Computed values

HfS2(0001) [P-3m1] covered by Mg2Sn(111) [Fm-3m]
functional: r2SCAN+rVV10 with HSE06 band edges
valence offset (film less substrate): 1.80 eV
conduction offset (film less substrate): -0.00427 eV

Si(110) [Fd-3m] covered by SnO2(110) [P4_2/mnm]
functional: r2SCAN+rVV10 with HSE06 band edges
valence offset (film less substrate): -2.92 eV
conduction offset (film less substrate): -1.18 eV

PbS(100) [Fm-3m] covered by CdS(100) [F-43m]
functional: r2SCAN+rVV10 with HSE06 band edges
valence offset (film less substrate): -1.46 eV
conduction offset (film less substrate): 0.203 eV

BaAgP(10-10) [P6_3/mmc] covered by SrCaSi(101) [Pnma]
functional: r2SCAN+rVV10 with HSE06 band edges
valence offset (film less substrate): -0.430 eV
conduction offset (film less substrate): -0.324 eV

F-43m SiC(110) on C2/c Nb2O5(100)
functional: r2SCAN+rVV10 with HSE06 band edges
valence offset (film less substrate): 1.86 eV
conduction offset (film less substrate): -0.0238 eV

RuS2(100) [Pa-3] covered by ZrO2(001) [P4_2/nmc]
functional: r2SCAN+rVV10 with HSE06 band edges
valence offset (film less substrate): -2.26 eV
conduction offset (film less substrate): 1.68 eV

SrSnO3(001) [Pnma] covered by InGaAs2(112) [P-4m2] [zincblende (110)], coincidence cell 2
functional: r2SCAN+rVV10 with HSE06 band edges
valence offset (film less substrate): 3.55 eV
conduction offset (film less substrate): 0.540 eV

F-43m ZnSe(110) on Pnma Sb2Se3(101), fit 2
functional: r2SCAN+rVV10 with HSE06 band edges
valence offset (film less substrate): 0.266 eV
conduction offset (film less substrate): 1.27 eV

Ge(111) [Fd-3m] covered by ScAl3C3(0001) [P6_3/mmc]
functional: r2SCAN+rVV10 with HSE06 band edges
valence offset (film less substrate): -0.391 eV
conduction offset (film less substrate): -0.332 eV

I-42d ZnGeP2(101) on F-43m GaAs(110)
functional: r2SCAN+rVV10 with HSE06 band edges
valence offset (film less substrate): 0.0203 eV
conduction offset (film less substrate): 0.582 eV

Fm-3m KI(110) on P63/mmc WSe2(0001), fit 2
functional: r2SCAN+rVV10 with HSE06 band edges
valence offset (film less substrate): -0.900 eV
conduction offset (film less substrate): 2.40 eV

KBr(110) [Fm-3m] covered by SiC2N4(110) [Pn-3m], coincidence cell 2
functional: r2SCAN+rVV10 with HSE06 band edges
valence offset (film less substrate): 0.901 eV
conduction offset (film less substrate): 0.948 eV

Fd-3m CoAl2O4(100) on F-43m BN(100)
functional: r2SCAN+rVV10 with HSE06 band edges
valence offset (film less substrate): -0.484 eV
conduction offset (film less substrate): -1.19 eV

BaF2(110) [Fm-3m] covered by IrAs3(110) [Im-3]
functional: r2SCAN+rVV10 with HSE06 band edges
valence offset (film less substrate): 5.95 eV
conduction offset (film less substrate): -2.16 eV

CuGaSe2(101) [I-42d] covered by InP(110) [F-43m]
functional: r2SCAN+rVV10 with HSE06 band edges
valence offset (film less substrate): -0.200 eV
conduction offset (film less substrate): -0.182 eV

MoTe2(0001) [P6_3/mmc] covered by SrBiO3(011) [P2_1/c]
functional: r2SCAN+rVV10 with HSE06 band edges
valence offset (film less substrate): 0.618 eV
conduction offset (film less substrate): 0.499 eV

Si(111) [Fd-3m] covered by SrGd2O4(001) [Pnma]
functional: r2SCAN+rVV10 with HSE06 band edges
remark: 4f levels left out
valence offset (film less substrate): -3.53 eV
conduction offset (film less substrate): 0.438 eV

Pnma LaYO3(001) on Fdd2 Sr3P4(100), fit 2
functional: r2SCAN+rVV10 with HSE06 band edges
valence offset (film less substrate): -3.15 eV
conduction offset (film less substrate): 1.71 eV

Sr3Sn2O7(100) [Cmcm] covered by BN(100) [F-43m]
functional: r2SCAN+rVV10 with HSE06 band edges
valence offset (film less substrate): 2.21 eV
conduction offset (film less substrate): 3.87 eV

Fm-3m Li2Te(110) on Fm-3m BaS(100)
functional: r2SCAN+rVV10 with HSE06 band edges
valence offset (film less substrate): 1.16 eV
conduction offset (film less substrate): 1.02 eV

CuGaSe2(110) [I-42d] covered by VFeSb(110) [F-43m]
functional: r2SCAN+rVV10 with HSE06 band edges
valence offset (film less substrate): 0.695 eV
conduction offset (film less substrate): 0.776 eV

SiO2(10-10) [P3_221] covered by LaCrO3(110) [Pnma]
functional: r2SCAN+rVV10 with HSE06 band edges
valence offset (film less substrate): 2.80 eV
conduction offset (film less substrate): -0.661 eV

Fm-3m HfO2(110) on C2/m SrBi2O4(100)
functional: r2SCAN+rVV10 with HSE06 band edges
valence offset (film less substrate): -0.0447 eV
conduction offset (film less substrate): 1.85 eV

CuInSe2(110) [I-42d] covered by SnO2(100) [P4_2/mnm]
functional: r2SCAN+rVV10 with HSE06 band edges
valence offset (film less substrate): -2.37 eV
conduction offset (film less substrate): -0.255 eV
measured: the interface of SnO2 with CuInSe2: valence band offset 2.6 eV (in size, core-level XPS)

BP(110) [F-43m] covered by TiO2(101) [I4_1/amd]
functional: r2SCAN+rVV10 with HSE06 band edges
valence offset (film less substrate): -2.85 eV
conduction offset (film less substrate): -1.20 eV

SrO2(001) [I4/mmm] covered by Ag2ZnSiO4(010) [Pc]
functional: r2SCAN+rVV10 with HSE06 band edges
valence offset (film less substrate): 0.227 eV
conduction offset (film less substrate): -2.30 eV

Pnma Ca3SiO(001) on Fm-3m Mg2Si(110)
functional: r2SCAN+rVV10 with HSE06 band edges
valence offset (film less substrate): 0.850 eV
conduction offset (film less substrate): 0.866 eV

Ag2SiO3(011) [P2_12_12_1] covered by ZnF2(100) [P4_2/mnm]
functional: r2SCAN+rVV10 with HSE06 band edges
valence offset (film less substrate): -2.85 eV
conduction offset (film less substrate): 1.28 eV

Ba3P4(010) [Fdd2] covered by CaIn2P2(10-10) [P6_3/mmc]
functional: r2SCAN+rVV10 with HSE06 band edges
valence offset (film less substrate): 0.736 eV
conduction offset (film less substrate): 0.807 eV

MgF2(100) [P4_2/mnm] covered by TeO2(100) [P4_12_12], coincidence cell 2
functional: r2SCAN+rVV10 with HSE06 band edges
valence offset (film less substrate): 5.01 eV
conduction offset (film less substrate): -0.494 eV

P-4m2 HgCdTe2(100) [zincblende (110)] on Pnnm InS(100), fit 2
functional: r2SCAN+rVV10 with HSE06 band edges
valence offset (film less substrate): 1.18 eV
conduction offset (film less substrate): -0.273 eV

CaH2(001) [Pnma] covered by As2Te3(001) [C2/m]
functional: r2SCAN+rVV10 with HSE06 band edges
valence offset (film less substrate): 1.13 eV
conduction offset (film less substrate): -2.33 eV